Simulation summary

ionizing electron–B(NH2)2 collision producing B(NH2) + NH2⁺ + 2e in the gas phase by ωB97M-V//ωB97X-D3(BJ) (remark: not checked against measurements) → thermochemical threshold at 0 K 14.92 eV